## Cs2PtTe2 [Immm]
r2SCAN+rVV10, harmonic results
minimum r2SCAN phonon frequency at cell-doubling zone-boundary points (negative if imaginary): -11 cm-1
r2SCAN maximum zone-center phonon frequency without the nonanalytic correction: 180 cm-1
r2SCAN wavenumber of the lowest Γ-point optical phonon (negative when imaginary): 33 cm-1
highest r2SCAN phonon frequency: 184 cm-1
largest-magnitude imaginary frequency in the r2SCAN phonon spectrum (shown as negative, 0 if none): -11 cm-1

## (10-17) Sb4SeTe2 surface [R-3m]
r2SCAN+D4 results
remark: perhaps lowered by a distortion
surface formation energy: 0.42 J/m²

## Y3Pt [Pnma]
r2SCAN results
heat of formation: -0.76 eV atom⁻¹

## (31-1) C3Mo2Th2 surface [C2/m]
r2SCAN results
surface formation energy: 1.53 J/m²

## Ga2PbTe4 [Cccm]
r2SCAN+rVV10 results
heat of formation: -0.40 eV atom⁻¹

## HfPd5Ge [P4/mmm]
r2SCAN results
net spin moment: 0.00 μ_B/atom

## GaCl2 [Pnna]
strained cells' stresses (r2SCAN+rVV10) results
P-wave modulus (AMSET input): 27 GPa

## HgMgSSe [P3m1]
r2SCAN+rVV10 results
a-axis lattice thermal conductivity at room temperature (r2SCAN, phonon BTE): 2.38 W/(m·K)
lattice thermal conductivity along the b axis at room temperature (BTE, r2SCAN): 2.38 W/(m·K)
lattice thermal conductivity along [001] at room temperature obtained by solving the BTE with r2SCAN force constants: 1.36 W/(m·K)
r2SCAN BTE mean free path Λ_50 at 50% thermal conductivity accumulation at room temperature: 11.2 nm
isotopically pure average lattice thermal conductivity at room temperature (r2SCAN, BTE): 2.07 W/(m·K)
τ_4ph⁻¹/τ_tot⁻¹ for heat-carrying modes (r2SCAN-BTE, T = 300 K): 34.1 %